First-principles data

Compound, Symmetry, Functional, Formation energy [eV atom⁻¹]
triclinic Rb₂TiSeS₂, "P-1, #2", r2SCAN+rVV10, -1.55
tetragonal Na₂BaPa₂O₇, "I4/mmm, #139", DFT (r2SCAN), -3.29
tetragonal Pt₉ZnIn₂, "P4/mmm, #123", DFT (r2SCAN), -0.41
monoclinic In₂GaBi, "P2₁/m, #11", r2SCAN+rVV10, 0.06
tetragonal Y₂Cu₂Sb, "P4/mbm, #127", DFT (r2SCAN), -0.58
monoclinic Sr₈CuAg₂, "Cm, #8", DFT (r2SCAN), -0.03
tetragonal LaPaN₂Te, "I4mm, #107", DFT (r2SCAN), -1.95
orthorhombic Fe₂Co, "Cmmm, #65", DFT (r2SCAN), -0.16
hexagonal Hf₄AlGeC₂, "P-6m2, #187", DFT (r2SCAN), -0.83
orthorhombic LiMn(HPO₄)₂, "P2₁2₁2, #18", r2SCAN+U, -2.16
orthorhombic TlNbWO₆, "Imma, #74", DFT (r2SCAN), -2.35
monoclinic CuZrI₆, "C2, #5", r2SCAN+U+rVV10, -0.71